DFT results

AuAg3Sn4 (P2/m)
functional: PBEsol
mean distance d$_{avg}$ of the 8 nearest atoms from the Ag site: 2.834 Å